DFT results

## clean TiN(100) vs. amorphous Si3N4 (4.3 NH2/nm², 4.3 NH/nm²), initial uptake of (2,4-dimethylpentadienyl)(ethylcyclopentadienyl)ruthenium after the inhibitor trimethoxy(propyl)silane (100 Pa; a layer with a one-molecule gap in each cell wherever it stays), precursor at 10 Pa
transition-state theory on rev-vdW-DF2//r²SCAN+rVV10 (no better than guessing on published processes) results
remark: this method missed its lab check on sticking probabilities; first steps on ideal surfaces, not a film's selectivity; one patch of a glass that a learned potential made; the limits are for a further step that takes 1 s or no time; the slab has a lower form; this approach missed its lab check on selectivity
lower limit of lg(r_TiN(100)/r_Si3N4) at 150 °C: 0.1
lower limit of lg(r_TiN(100)/r_Si3N4) at 250 °C: 3.3
lower limit of lg(r_TiN(100)/r_Si3N4) at 350 °C: 1.1
upper limit of log10 of the uptake rate on TiN(100) over that on Si3N4 at 150 °C: 10.7
upper limit of log10 of the uptake rate on TiN(100) over that on Si3N4 at 250 °C: 7.4
upper limit of log10 of the uptake rate on TiN(100) over that on Si3N4 at 350 °C: 5.2